Simulation summary

According to r²SCAN, Al_Mo[0] (site 3 of 3) in Mo3Cu4Al4 [Cm, no. 8] (supercell size: 33 atoms, reference: pure elements) has an energy of formation of -0.32 eV.

According to SevenNet-0+D3(BJ) (machine-learned potential), a neutral Cd vacancy in Rb2CaCdF6 [Fm-3m] (40-atom cell, from the pure elements) has an energy of formation of 7.28 eV.

According to GGA-PBEsol, V_B[0] (site 3 of 3) in GaBPSb [Cm, no. 8] (supercell size: 24 atoms, reference: pure elements) has an energy of formation of 0.01 eV.

According to rev-vdW-DF2, a neutral H interstitial in PdBiTe [P213] (24-atom cell, from the pure elements) has an energy of formation of 0.55 eV.

At the GGA-PBEsol level, V_Pd[0] (next to 6 Ag, 4 Pd and 2 Sn) in Pd6Ag5Sn [P2/m, no. 10] (supercell size: 24 atoms, reference: pure elements) shows an energy of formation of 1.14 eV.

At the HSE level, V_Ba[0] (site 3 of 3) in Ba3LaS4 [P2/c, no. 13] (supercell size: 32 atoms, reference: pure elements) (remark: doubtful: it includes the strain energy of another functional's geometry) shows an energy of formation of 2.36 eV.

At the BEEF-vdW level, Mo_i[0] in MoPd12 [Im-3, no. 204] (Pd-rich limit, 26-atom supercell) (remark: doubtful: it includes the strain energy of another functional's geometry) shows an energy of formation of 3.20 eV.

According to HSE, a neutral Sr-on-Pd antisite (7-fold site) in Sr3Pd8Au [C2/m] (36-atom cell, from the pure elements) (remark: doubtful: it includes the strain energy of another functional's geometry) has an energy of formation of 0.73 eV.

According to SevenNet-0 (machine-learned potential), a neutral Al-on-Hf antisite in YHfNi2Al4 [Amm2] (32-atom cell, from the pure elements) has an energy of formation of 0.64 eV.

At the GGA-PBEsol level, Nb_Hf[0] in HfNbMo2N4 [P3m1, no. 156] (supercell size: 32 atoms, reference: pure elements) shows an energy of formation of 0.77 eV.

At the r2SCAN+SOC level, V_Pt[0] in LaPt2Al3 [P6/mmm, no. 191] (supercell size: 36 atoms, reference: pure elements) shows an energy of formation of 2.22 eV.

At the r²SCAN level, V_Al[0] (next to 3 Ga, 2 Ge and 5 W) in W3GaAl3Ge2 [C2, no. 5] (supercell size: 27 atoms, reference: pure elements) shows an energy of formation of 2.88 eV.

According to HSE, V_O[0] (next to 2 Mn and 1 Ti) in TiMnO4 [P2_1/c, no. 14] (supercell size: 36 atoms, reference: pure elements) (remark: doubtful: it includes the strain energy of another functional's geometry) has an energy of formation of 1.60 eV.

According to HSE, Hf_Ag[0] in HfRh2Ag [P4/mmm, no. 123] (supercell size: 32 atoms, reference: pure elements) (remark: doubtful: it includes the strain energy of another functional's geometry) has an energy of formation of -2.67 eV.

At the GGA-PBEsol level, V_P[0] in PdMoP2 [P6_3/mmc, no. 194] (supercell size: 32 atoms, reference: pure elements) shows an energy of formation of 1.85 eV.

According to GGA-PBEsol, a neutral As-on-Mg antisite (site 1 of 3) in CsMg3CdAs3 [Pmm2] (32-atom cell, from the pure elements) has an energy of formation of 2.15 eV.